| Crystal | Space group | System | Functional | Remark | Result |
|---|---|---|---|---|---|
| β1-K₂UF₆ | - | neutral H in an interstitial position (Hᵢ), 27-atom host supercell, chemical potentials taken from the elemental phases | SevenNet-l3i5+D3(BJ) (machine-learned potential) | - | defect formation energy 1.17 eV |
| Ta3W2Mo4 | P-3m1 | neutral Mo vacancy (next to 1 Mo, 4 Ta and 3 W), 36-atom cell, from the pure elements | MACE-MPA-0 (machine-learned potential) | - | defect formation energy 3.73 eV |
| Cs₂IrCl₄Br₂(100) slab | No. 139 | 3.7 Å thick layer | LDA | doubtful: it includes the strain energy of another functional's geometry | E_surf 0.23 J/m² |
| ordered Ga₀.₆₂₅Al₀.₃₇₅As | No. 1 | neutral vacant Ga site (Va_{Ga}) (site 4 of 5), 32-atom host supercell, chemical potentials taken from the elemental phases | PET-OMat-S (machine-learned potential) | - | defect formation energy 3.06 eV |